| crystal | space group | case | theory | share of the lattice thermal conductivity that is tunnelling between modes at 300 K by the Boltzmann equation in a learned potential [%] | share of the heat-carrying phonons' scattering that is by four-phonon collisions at 300 K by the Boltzmann equation in a learned potential [%] | free path beyond which half of the heat is carried at 300 K by the Boltzmann equation in a learned potential [nm] | lattice thermal conductivity along a at 300 K by the Boltzmann equation in a learned potential [W/(m K)] | lattice thermal conductivity along b at 300 K by the Boltzmann equation in a learned potential [W/(m K)] | lattice thermal conductivity along c at 300 K by the Boltzmann equation in a learned potential [W/(m K)] | experiment |
|---|---|---|---|---|---|---|---|---|---|---|
| rhombohedral SnAlGaNaAs3 | R3m | temperature: 300 | Boltzmann equation in PET-MAD, on a structure that the potential relaxed and DFT didn't | 0.90 | 11.3 | 31.5 | 8.75 | 8.75 | 1.59 | - |
| SiC | F-43m | temperature: 300, grain: 20 | Boltzmann equation in PET-MAD, on a structure that the potential relaxed and DFT didn't | 1.00 | 2.0 | 666.7 | 485.16 | 485.16 | 485.16 | thermal conductivity 500 W/(m K) (3C, 298 K), thermal conductivity 490 W/(m K) (β (3C), single crystal, 300 K) |
| rhombohedral ordered Sn0.5Ge0.5Te | R3m | temperature: 300 | Boltzmann equation in PET-MAD, on a structure that the potential relaxed and DFT didn't | 8.67 | 19.5 | 7.4 | 1.79 | 1.79 | 1.15 | - |
| orthorhombic ordered Ge0.75Si0.25O2 | Cmmm | temperature: 300 | Boltzmann equation in PET-MAD, on a structure that the potential relaxed and DFT didn't | 1.31 | 2.3 | 67.5 | 35.22 | 33.04 | 48.80 | - |
| rhombohedral ZnLaAsO | R-3m | temperature: 300 | Boltzmann equation in PET-MAD, on a structure that the potential relaxed and DFT didn't | 2.14 | 5.7 | 53.5 | 7.09 | 7.09 | 3.91 | - |
| orthorhombic IrGaSe3 | Pnma | temperature: 300 | Boltzmann equation in PET-MAD, on a structure that the potential relaxed and DFT didn't | 0.58 | 5.2 | 86.4 | 5.88 | 23.26 | 5.34 | - |
| trigonal MnGeB2O6 | P312 | temperature: 300 | Boltzmann equation in PET-MAD, on a structure that the potential relaxed and DFT didn't | 1.35 | 2.7 | 41.8 | 17.87 | 17.87 | 14.61 | - |
| monoclinic Mg3Ba2F10 | C2/m | temperature: 300 | Boltzmann equation in PET-MAD, on a structure that the potential relaxed and DFT didn't | 37.00 | 10.0 | 8.5 | 1.61 | 2.15 | 1.32 | - |
| monoclinic Zn3Hg3Cs4Si2Se12 | C2/c | temperature: 300 | Boltzmann equation in PET-MAD, on a structure that the potential relaxed and DFT didn't | 40.35 | 14.7 | 15.5 | 0.35 | 0.38 | 0.27 | - |
| SrCaCo2N2 | Pmma | temperature: 300 | Boltzmann equation in PET-OMat, on a structure that the potential relaxed and DFT didn't | 1.62 | 12.4 | 23.8 | 5.81 | 45.96 | 4.16 | - |
| hexagonal NbTaLi2O4 | P-6m2 | temperature: 300 | Boltzmann equation in PET-MAD, on a structure that the potential relaxed and DFT didn't | 1.00 | 11.0 | 21.2 | 20.09 | 20.09 | 4.40 | - |
| tetragonal Sn2TiO6 | P42/mnm | temperature: 300 | Boltzmann equation in PET-MAD, on a structure that the potential relaxed and DFT didn't | 2.00 | 4.0 | 53.3 | 18.58 | 18.58 | 19.82 | - |
| Zn4InPS4 | Cmc21 | temperature: 300 | Boltzmann equation in PET-MAD, on a structure that the potential relaxed and DFT didn't | 1.00 | 16.0 | 328.7 | 16.60 | 19.93 | 18.99 | - |
| monoclinic SnBaCs2Te4 | P21/c | temperature: 300 | Boltzmann equation in PET-MAD, on a structure that the potential relaxed and DFT didn't | 40.00 | 11.9 | 8.1 | 0.28 | 0.26 | 0.27 | - |
| monoclinic MgP4 | P21/c | temperature: 300 | Boltzmann equation in PET-MAD, on a structure that the potential relaxed and DFT didn't | 2.30 | 6.4 | 40.4 | 6.85 | 7.86 | 8.55 | - |
| rhombohedral In3AgTe5 | R3 | temperature: 300 | Boltzmann equation in PET-MAD, on a structure that the potential relaxed and DFT didn't | 26.37 | 15.0 | 38.7 | 0.30 | 0.30 | 0.39 | - |
| CaHf2CoNiBi3 | P3m1 | temperature: 300 | Boltzmann equation in PET-MAD, on a structure that the potential relaxed and DFT didn't | 2.00 | 6.0 | 46.6 | 4.86 | 4.86 | 2.79 | - |
| orthorhombic Pd2CuO3 | Cccm | temperature: 300 | Boltzmann equation in PET-MAD, on a structure that the potential relaxed and DFT didn't | 1.00 | 9.0 | 121.9 | 26.54 | 40.10 | 36.38 | - |
| trigonal Rh2CuKO4 | P-3m1 | temperature: 300 | Boltzmann equation in PET-MAD, on a structure that the potential relaxed and DFT didn't | 1.00 | 12.0 | 61.6 | 43.08 | 43.08 | 14.17 | - |
| cubic V2Ba3S8 | I-43d | temperature: 300 | Boltzmann equation in PET-MAD, on a structure that the potential relaxed and DFT didn't | 59.23 | 9.7 | 3.1 | 0.35 | 0.35 | 0.35 | - |
| tetragonal Ga2CdSiP4 | I-4 | temperature: 300 | Boltzmann equation in PET-MAD, on a structure that the potential relaxed and DFT didn't | 0.39 | 8.7 | 422.6 | 18.81 | 18.81 | 15.74 | - |
| half-Heusler NiTiGe | - | temperature: 300 | Boltzmann equation in PET-MAD, on a structure that the potential relaxed and DFT didn't | 0.26 | 3.7 | 41.7 | 24.83 | 24.83 | 24.83 | - |
| Li2HfTiRhIrGeSi | R3m | temperature: 300 | Boltzmann equation in PET-OMat, on a structure that the potential relaxed and DFT didn't | 1.47 | 4.1 | 43.9 | 10.21 | 10.21 | 6.48 | - |
| MgZrN2 | P-6m2 | temperature: 300 | Boltzmann equation in PET-MAD, on a structure that the potential relaxed and DFT didn't | 0.35 | 5.7 | 178.8 | 34.00 | 34.00 | 62.14 | - |